First-principles data

V₃SnSb₂ (No. 11) was studied in r2SCAN, where its G-modulus equals 42 GPa and its E equals 109 GPa.